DFT results

β-ThNi₂P₂ | r²SCAN | energy of formation: -1.07 eV/atom
Ta₄VN₅ (P6̄m2) | r²SCAN | volume: 10.4 Å³/atom